Compound & System & Theory & Remark & Result \\
\hline
the reaction Si3H8* + F* → SiH3SiH2SiH2* + HF* on Si-terminated C54-TiSi2(111) precovered with 13.2 F per nm² & 1.36 nm² cell & optB88-vdW//rev-vdW-DF2 & the same calculation in rev-vdW-DF2 missed its lab check on clean surfaces' barriers; the layer has a lower arrangement that the search missed; the barrier may be too high, as the path starts above the reactants' lowest state; the surface itself rearranges; the layer rearranges into a lower form than its reference; the search may have missed a lower arrangement of the layer; may include a further rebuilding of the surface; the layer is metastable; it binds differently on the clean surface & transition-state energy relative to that on the clean surface, both referenced to the gas phase 0.42 eV \\
Sn_Ga near the a-HfO$_{2}$/a-InGaZnO$_{4}$ interface & 2.9 Å into the amorphous InGaZnO4 from interface 1, at a site bonded to 4 O, Fermi level at the VBM of amorphous InGaZnO4, against grey Sn and α-Ga & HSE06 hybrid DFT & one site in one model; a hybrid's energy for a metal is a doubtful reference; not checked against measurements & formation energy of the defect with charge q = +1 -1.65 eV \\
a bilayer of WSiGeN4 (N-Ge-N-W-N-Si-N from the bottom) on WSi2N4 in AbBcBbA AcCbCcA stacking & sites lettered from the bottom, anions in capitals, strained to a common lattice & HSE06-D3(BJ) on r2SCAN+rVV10 geometries & not checked against measurements & electrostatic potential of the top vacuum region relative to the bottom one 557.9 mV \\
amorphous Ta$_{50}$C$_{25}$N$_{25}$ with one Ta atom replaced by Al & avg. over sites & PBEsol on r2SCAN geometries & not checked against measurements; a learned potential made the glass; only 1 site gave a value; sites were chosen for an easy hop of the host's atom & impurity–vacancy binding energy with a neighboring V_Ta (positive values mean attraction) 0.16 eV \\
4H-SiC & Rh$_\text{Si}$ defect, at the h site of the Si sublattice in 4H, -1 charge state, total spin 1, near-Cs symmetry & DD-PBE0 on HSE06 geometries & the ground state is unsure & summed spin population Σρ(C) 0.79 electrons; summed spin population Σρ(Rh) 0.86 electrons; summed spin population Σρ(Si) 0.35 electrons \\
Ge(110) with a single hydrogen atom chemisorbed on each first-layer germanium atom & etch step (*Ge)(*GeH)2GeH + HBr(g) → (*GeH)2GeHBr + *GeH (HBr breaking the Ge-Ge back bond), simulation cell of 1.36 nm² & transition-state theory on r2SCAN+rVV10 & this method missed its lab check on barriers & log10 of the rate of passage through the TS in s⁻¹ per free site from the gas-phase reactant at 1 Torr and 25 °C -26.3; log10 of the rate of passage through the TS in s⁻¹ per free site from the gas-phase reactant at 1 Torr and 250 °C -13.6; log10 of the rate of passage through the TS in s⁻¹ per free site from the gas-phase reactant at 1 Torr and 600 °C -6.7; log10 of the rate constant in s⁻¹ for reaction from the adsorbed state at 25 °C -19.2; log10 of the rate constant in s⁻¹ for reaction from the adsorbed state at 250 °C -5.6 \\
Ag→Al substitution (Ag in place of Al) at the Σ3 (111)[1$\bar{1}$0] symmetric tilt GB in CsCl-structure RhAl & 1 solute atom per 0.61 nm² & r2SCAN meta-GGA & not checked against measurements & minimum segregation energy over all sites, relative to a substitutional site in bulk RhAl (negative if bound) -0.48 eV \\
In-Ga-O in the amorphous phase (In:Ga at. ratio 3:1) & O atom (neighbours In at 2.06 Å (which has 5 O), In at 2.09 Å (4 O), In at 2.14 Å (6 O); 3.53 Å from the defect) at an O vacancy (charge +2; the missing O was bonded to 3 In; nearest metals In at 2.5 Å, In at 2.6 Å, In at 2.9 Å, Ga at 3.1 Å and In at 3.2 Å), 1 eV smearing, energy calibration from the experimental ZnO peak position & r2SCAN with half a core hole & such values missed their lab check; a learned potential made the glass; includes a lasting rearrangement of the glass & O K-edge XANES peak energy (peak 5 of 6) 544.0 eV; O K-edge XANES peak energy (peak 6 of 6) 546.6 eV \\